Computed values

La_i in amorphous Ir45Ta55, atom relaxed after insertion at the largest voids, unweighted mean over sites by PBEsol on r2SCAN geometries (remark: not checked against measurements; a learned potential made the glass; other atoms move most in some hops; some hops end in hardly any well) => transition-state solution energy for the easiest hop, relative to bulk lanthanum 3.90 eV
bixbyite In2O3 exposing an adsorbate-free (111) plane, F atom (in ClF; bonded to Cl) of reacted ClF3 (split into ClF2 (on In and O) and F (on In)), 0.56 nm⁻² coverage by PBEsol ΔSCF on r2SCAN+rVV10 geometries (remark: not checked against measurements; other products may be lower; less sure, as electrons probably drifted into a level that the hole pulls down) => ΔBE F 1s vs. gaseous ClF3 reference averaged over 3 F atoms bonded to Cl -2.68 eV
Ge(111), with one H on each top Ge atom, etch step (*Ge)GeH2Cl + HF(g) → *GeH + GeH2ClF(g) (HF breaking the last Ge-Ge back bond), 1.25 nm² cell by transition-state theory on rev-vdW-DF2//r2SCAN+rVV10 (remark: r2SCAN+rVV10 missed its lab check on barriers) => log10 of the reaction rate per free site in s⁻¹ from the gas phase at 1 Torr and 25 °C -21.8, log10 of the reaction rate per free site in s⁻¹ from the gas phase at 1 Torr and 250 °C -11.2, log10 of the reaction rate per free site in s⁻¹ from the gas phase at 1 Torr and 600 °C -5.5, log10 of the rate constant in s⁻¹ for passage from the adsorbed state through the TS at 25 °C -17.0, log10 of the rate constant in s⁻¹ for passage from the adsorbed state through the TS at 250 °C -4.6, log10 of the rate constant in s⁻¹ for passage from the adsorbed state through the TS at 600 °C 2.0
a single Sn adatom on Si(111), with one Cl on each top Si atom by PBEsol (remark: the same calculation in r2SCAN+rVV10 missed its lab check on barriers; the adatom is metastable, as it's lower once it enters or rearranges the surface) => ΔE_hop, easy direction 0.558 eV
SiH3CH3(a) → SiH2CH3(a) + H(a) on Si-terminated NbSi2(10-12) predosed to a coverage of 6.5 Br atoms/nm², periodic surface cell of 1.53 square nanometres by RPBE//rev-vdW-DF2 (remark: the surface itself rearranges; an adsorbed state may be short-lived; the reactant is unbound in this method, so this means little) => barrier height from the adsorbed reactant to the transition state 1.21 eV
amorphous In-Ga mixed oxide with a molar In-to-Ga ratio of 1:5, O atom (neighbours Ga at 1.85 Å (which has 4 O), Ga at 1.88 Å (3 O), Ga at 1.90 Å (5 O); 2.54 Å from the defect) at an O vacancy holding one H (charge 0; as H on metal; the missing O was bonded to 4 Ga; nearest metals Ga at 1.9 Å, Ga at 2.1 Å, Ga at 2.5 Å, Ga at 2.5 Å and Ga at 2.6 Å) by HSE06 on r2SCAN geometries (remark: not checked against measurements; a learned potential made the glass; it may ionize in a larger cell; this form is never the stable one in HSE06) => contact hyperfine parameter for O-17 -90.0 MHz, ¹⁷O hyperfine tensor eigenvalue closest to zero -82.0 MHz, intermediate-magnitude ¹⁷O A-tensor principal component -83.0 MHz, largest-magnitude ¹⁷O A-tensor principal component -106 MHz
zinc-blende InP (space group F-43m), C on P's site next to a vacancy of P, charge 0, C1 symmetry, local vibrational mode: the 2nd highest of 3 by RPBE at r2SCAN's lattice => harmonic mode frequency ω (64-site supercell, Brillouin zone sampled at one point) 524 cm-1
NH3 adsorbed on Ir(211) precovered with 1.6 (EtCp) per nm², 1.82 nm² cell by RPBE//rev-vdW-DF2 (remark: the same calculation in rev-vdW-DF2 missed its lab check on clean surfaces) => E_ads (negative if bound) -0.57 eV
reaction Rh(Me-amd)(CO)2* → Rh(Me-amd)(CO)* + CO* on Rh(111) precovered with 10.2 Si per nm², 1.57 nm² cell, Me-amd: N,N'-dimethylacetamidinate by harmonic transition-state theory on RPBE//rev-vdW-DF2 (remark: the surface itself rearranges; the barrier may be too high, as the path starts above the reactants' lowest state; may be too fast, as any rise to the separated fragments isn't counted) => base-10 logarithm of the forward reaction rate constant in s⁻¹ at 200 °C 3.1, base-10 logarithm of the forward reaction rate constant in s⁻¹ at 300 °C 4.8, base-10 logarithm of the forward reaction rate constant in s⁻¹ at 400 °C 5.9
(0001) surface of β-Si3N4 bearing 6.0 NH2 and 6.0 NH per nm², with 6.0 NH2 per nm² replaced by Cl, one impact of a neutral 50 eV Ar atom, impinging normally, impact parameters 0.08 Å (H, 0.7 Å above the top) and 0.49 Å (N, 0.1 Å below the top), slab 0 K by r2SCAN molecular dynamics (remark: one trajectory, not a mean) => Ar projectile depth at deepest penetration (from the topmost host atom, positive downward) 1.09 angstrom, smallest projectile–Cl internuclear distance during the collision 2.21 angstrom, smallest projectile–H internuclear distance during the collision 1.27 angstrom, smallest projectile–N internuclear distance during the collision 1.60 angstrom, smallest projectile–Si internuclear distance during the collision 1.97 angstrom, maximum recoil energy of any Si target atom 2.49 eV
bare Al(111), ordered monolayer of the carboxylic acid C11H5F17O2 (R-COOH → RCOO* + ½ H2, R = 1H,1H,2H,2H-perfluorodecyl), 3.63 molecules per nm², 1 per cell by rev-vdW-DF2 (remark: this kind of calculation missed its lab check; such tilts were far too large) => polar angle of the tail axis measured from the substrate normal 33 °
OH-terminated amorphous SiO2 (4.1 OH/nm²), reaction O-H* + O-Ni(iPr-amd)* → (O)2Ni* + HiPr-amd (later ligand exchange; following O-H* + Ni(iPr-amd)2 → O-Ni(iPr-amd)* + HiPr-amd; the grafted Ni is bonded to one O of the surface; iPr-amd = N,N'-diisopropylacetamidinato), 1.45 nm² simulation cell by ωB97M-V//r2SCAN+rVV10 (remark: r2SCAN+rVV10 missed its lab check on barriers; may be largely strain; one patch of a glass that a learned potential made) => activation barrier 0.19 eV, Ea,rev (from adsorbed products) 0.73 eV, Ea,overall incl. desorption (largest energy increase from any state to a later one) 2.67 eV
the reaction CH3CNHCH3* → CH3CNHCH2* + H* on Co/Si-terminated CoSi2(110) by harmonic transition-state theory on optB88-vdW//rev-vdW-DF2 (remark: the same calculation in rev-vdW-DF2 missed its lab check on barriers) => base-10 logarithm of the forward reaction rate constant in s⁻¹ at 200 °C 4.5, base-10 logarithm of the forward reaction rate constant in s⁻¹ at 300 °C 5.9, base-10 logarithm of the forward reaction rate constant in s⁻¹ at 400 °C 7.0, log10 of the reverse rate constant in s⁻¹ at 300 °C, per site at unit coverages 5.7
the aqueous cleavage of the Si-H bond of Si(SiH3)3-H (a cluster model of silicon) by F⁻, no further explicit waters, etchant at 1 mol/L, associative path by DLPNO-CCSD(T)/CBS//B3LYP-D4 plus ωB97M-V/SMD solvation (remark: this method missed its lab check; the vibrations don't confirm a saddle; with so few waters the separated reactants lie too high, so the etchant seems too reactive) => Gibbs free energy of the first transition state (Si-F bond formation) relative to the separated reactants at 25 °C 13.6 kJ mol⁻¹
Si0.5Ge0.5(100)-(2×1):H surface (initially one H per dimer atom) with HF added at a coverage of 2.4 nm⁻², recoil ejection of SiH2 from the surface, SiH2 recoiling as a unit along the outward normal, bound to the surface by 2 Si–Ge bonds, its Si initially 2.95 Å below the uppermost atom, 1.22 nm² supercell at 0 K by RPBE on r2SCAN geometries (remark: not checked against measurements) => rigid separation energy of neutral SiH2 from the surface (no atoms relaxed) 3.92 eV
clean P-terminated Si(001)-2×1, neutral Sb atom on Si's site, computational cell spanning 2.36 nm^2 by r2SCAN+rVV10 (remark: this method missed its lab check; a carrier lies partly on the slab's underside; a state is metallic, and so sensitive to the k-mesh; includes a rearrangement of the surface) => energy to move the atom from the ninth to the third atomic layer below a dimer row, negative if favourable 0.15 eV
H2O* → OH* + H* on Mo(110) precovered with 12.5 CO/nm², periodic surface cell of 1.12 square nanometres by harmonic transition-state theory on optB88-vdW//rev-vdW-DF2 (remark: the same calculation in rev-vdW-DF2 missed its lab check on clean surfaces' barriers) => base-10 logarithm of the forward reaction rate constant in s⁻¹ at 200 °C 7.6, base-10 logarithm of the forward reaction rate constant in s⁻¹ at 300 °C 8.7, base-10 logarithm of the forward reaction rate constant in s⁻¹ at 400 °C 9.4, log10 of the reverse rate constant in s⁻¹ at 300 °C, per site at unit coverages 0.2
the aqueous cleavage of the Ge-Ge bond of Ge(GeH3)(OH)2-GeH3 (a cluster model of germanium) by F⁻, 4 further explicit waters, etchant at 1 mol/L, associative path by r2SCAN-D4/SMD//B3LYP-D4 (remark: this method missed its lab check) => reactant-complex free energy at 25 °C, referenced to the free reactants 12.5 kJ mol⁻¹, Gibbs free energy of the first transition state (Ge-F bond formation) relative to the separated reactants at 25 °C 39.9 kJ mol⁻¹, G_rel of the 1st intermediate (adduct, T = 25 °C, referenced to separated reactants) 30.7 kJ mol⁻¹, Gibbs energy change from the separated reactants to transition state 2 (Ge–Ge bond scission) at 25 °C 97.4 kJ mol⁻¹, ΔG(separated reactants → Int2) at 25 °C, with the bond cleaved and a new substituent on the central atom 88.4 kJ mol⁻¹, ΔG(TS3, H transfer) vs. separated reactants at 25 °C 89.5 kJ mol⁻¹
a CuInP2S6-type monolayer of CuInP2Se6, at -1% biaxial strain, in a form with the mobile ion in the middle plane, moved towards the other metal, on the polar form's lattice by r2SCAN+rVV10 (remark: not checked against measurements) => relative energy with respect to the polar structure 74.11 meV per 10-atom cell
amorphous In-Zn mixed oxide with a molar In-to-Zn ratio of 1:2, Zn atom (bonded to 5 O; 3.01 Å from the defect) at an O vacancy holding one H (charge -1; as H on metal; the missing O was bonded to 3 In and 2 Zn; nearest metals In at 1.8 Å, Zn at 2.1 Å, In at 2.3 Å, In at 2.8 Å and Zn at 2.9 Å) by r2SCAN (remark: such values missed their lab check; a learned potential made the glass; it may ionize in a larger cell; metals trap two of the electrons, and in HSE06 such forms are almost never as stable as charge +1) => C_Q(⁶⁷Zn) -9.4 MHz, electric-field-gradient (EFG) asymmetry η 0.53
wz-GaN:Li,Ti with 8.33% Li and 16.7% Ti as percentages of all cation sites, cell and ions relaxed to zero stress, one Ga36Ti8Li4N48 SQS cell, single ferroelectric domain by r2SCAN+rVV10 (remark: this method missed its lab check) => piezoelectric strain constant d33 4.9 pm/V, piezoelectric strain constant d31 -2.0 pm/V, piezoelectric strain constant d15 -2.6 pm/V, d33,f piezo coefficient of a clamped thin film (c-axis direction) 3.55 pm/V
aqueous [Fe(C3H4N2)2(H2O)4]²⁺ ion, octahedral, quintet, ligand bound by 2 ring N, protonated at ring N ×2; ligand, in any protonation state: pyrazole by B3LYP-D4/C-PCM with no outer waters => bond length r(O-H) at the H bearing the most positive charge 0.971 angstrom, vibrational ZPE 640.8 kJ mol⁻¹, ligancy of Fe 6
clean (10-10) surface of GaN, reacted SiH4 (split into SiH3 (on N) and H (on Ga)), 1.01 nm⁻² coverage by r2SCAN on r2SCAN+rVV10 geometries (remark: other products may be lower) => vacuum-level shift upon adsorption (vs. the adsorbate-free surface) -0.11 eV
gaseous Zn(NMe2)2, name: bis(dimethylamido)zinc by G0W0@ωB97X-D3(BJ)//ωB97X-D3(BJ) (remark: not checked against measurements) => IE of occupied level 2, numbered from the top with degenerate levels merged 11.1 eV, IE of occupied level 3, numbered from the top with degenerate levels merged 11.6 eV, IE of occupied level 4, numbered from the top with degenerate levels merged 12.9 eV, IE of occupied level 5, numbered from the top with degenerate levels merged 13.5 eV, IE of occupied level 6, numbered from the top with degenerate levels merged 14.6 eV, IE of occupied level 7, numbered from the top with degenerate levels merged 15.1 eV
third intermediate (INT3) in the aqueous cleavage of the Ta-O bond of TaO(OH)2-OTaO(OH)2, a cluster model of Ta2O5, by the HF2⁻ anion, 4 further explicit waters, etchant at 1 mol/L, a path on which the metal first binds the new group; at this point: with the bond whole and a new group other than water on the metal by ωB97M-V/SMD//B3LYP-D4 => Wiberg bond order between the central Ta and the leaving O 0.51, intrinsic atomic orbital (IAO) charge on the Ta center 2.05 e, IAO-derived partial atomic charge on the O being displaced -0.83 e
ZrO2:Y,H (P21/c monoclinic) with 3.12% cation-site Y and 1.56% anion-site H, no applied stress, one SQS realization with cell contents Zr31YO63H by r2SCAN (remark: not checked against measurements) => shortest edge length of the pseudo-cubic unit cell 5.165 angstrom, pseudocubic lattice parameter bpc, with apc ≤ bpc ≤ cpc 5.223 angstrom, pseudocubic long-axis length 5.343 angstrom
amorphous Ga-Zn oxide (Ga:Zn = 5:1), Zn atom (bonded to 4 O; 2.82 Å from the defect) at interstitial H (charge -1; as H on metal; nearest metals Zn at 1.7 Å, Ga at 1.7 Å, Zn at 2.8 Å, Ga at 3.1 Å and Ga at 3.1 Å) by LAK on r2SCAN geometries (remark: such values missed their lab check; a learned potential made the glass; usually not the lowest form at this charge) => C_Q(⁶⁷Zn) -17.3 MHz
MgO (space group No. 225), Na_Mg–V_O, charge 0, spin 1/2, about C4v symmetry, nucleus: Mg with 5 O at 2.02 to 2.10 Å, 3.13 Å from the atom with the most spin, mean of 4 alike by PBEsol on HSE06 geometries (remark: the isotropic part lacks core polarization) => ²⁵Mg isotropic hyperfine coupling constant -13.7 MHz, axial component b of the ²⁵Mg hyperfine tensor (A∥ = A_iso + 2b) -1.33 MHz
monoclinic HfO2, N_O–Sn_Hf, charge 0, spin 1/2, on the O site with 3 Hf at a mean 2.08 Å, about C1 symmetry, nucleus: Hf with 6 O at 2.04 to 2.25 Å and 1 N at 2.19 Å, 2.19 Å from the atom with the most spin by HSE06 (remark: this charge is never the stable one; the isotropic part lacks core polarization) => isotropic component of the ¹⁷⁷Hf hyperfine tensor -22.3 MHz, axial part (A∥ − A_iso)/2 of the ¹⁷⁷Hf hyperfine tensor -0.77 MHz
AlN (space group P63mc), cleavage through a sheet of Sn on Al sites in the (10-10) plane, wurtzite structure, 1.62 Sn per nm² or 1 per 4 primitive cells of the plane, neutral cell, cut between atomic planes 1.79 Å apart, with Al and N outermost on both sides by r2SCAN (remark: not checked against measurements; may depend on the slab's thickness) => segregation energy per Sn atom from the bulk to the relaxed fracture surface (negative for an embrittler) -3.32 eV, change in relaxed work of separation ΔW_sep/W_sep,0 relative to the pure crystal -17.8 %, energy per unit cross-sectional area to cleave into two relaxed surfaces 3.98 J m⁻²
amorphous indium silicon zinc oxide (In:Si:Zn = 3:1:2 in atomic ratio) with interstitial hydrogen by HISS (remark: a learned potential made the glass; the activation energy is too high, to judge by measurements on In-Ga-Zn oxides) => sample-to-sample standard deviation of the long-range migration barrier out of the deepest site, charge state +1 0.19 eV
gas-phase dissociation AsH(NEtMe)2 → As(NEtMe)2 + H by CCSD(T)//ωB97X-D3(BJ) (remark: not checked against measurements) => BDE at 0 K 2.90 eV